GGA-PBEsol run on ZnGa₂SiAs₄ (I4̄2m), biaxially strained by -2% in the (100) plane finished: minimum optical phonon frequency ω_min at the Γ point (imaginary modes negative) = 69.47 cm^-1
r²SCAN run on Mg₂LaAs₂ (P3̄m1) finished: minimum optical phonon frequency ω_min at the Γ point (imaginary modes negative) = 121.1 cm^-1
GGA-PBEsol run on Ca₃Ga₃Ge₂SbO₁₄ (P321), with the lattice vectors of Sr₃Ga₃Ge₂SbO₁₄ finished: minimum optical phonon frequency ω_min at the Γ point (imaginary modes negative) = -36.15 cm^-1
GGA-PBEsol run on TiGeTe (P4/nmm), with the lattice vectors of HfGeTe finished: minimum optical phonon frequency ω_min at the Γ point (imaginary modes negative) = 81.43 cm^-1